CaYPt2 (P4/mmm), +1.5% uniaxial strain along [001], other dimensions held / GGA-PBEsol / electronic DOS in a window of about ±0.2 eV centered on the Fermi energy: 0.438 states/eV per atom / strain energy per atom: 1.829 meV per atom / uniaxial stress (tension positive): 1.828 GPa
Co2NbSi2 (I4/mmm), on the lattice of Co2HfSi2 / HSE12s / electronic DOS in a window of about ±0.2 eV centered on the Fermi energy: 0.367 states/eV per atom
BaSi2 (P6/mmm), -1% uniaxial strain along [11-20] / BEEF-vdW / electronic DOS in a window of about ±0.2 eV centered on the Fermi energy: 0.627 states/eV per atom / average band velocity magnitude at EF: 5.385 10⁵ m/s / strain energy per atom: -0.831 meV per atom / uniaxial stress (tension positive): 0.107 GPa
WMoSiGe3 (Cm), +1% uniaxial strain along [100], other dimensions held / BEEF-vdW / electronic DOS in a window of about ±0.2 eV centered on the Fermi energy: 0.204 states/eV per atom